DFT results

CoSi2 [#225], interstitial O (O_i), other low-energy O position, 2 Si + 2 Co coordination, distance to nearest ideal Si site 1.33 Å
functional: r2SCAN
d_min(O-Si): 1.65 Å
d_min(O-Co): 1.98 Å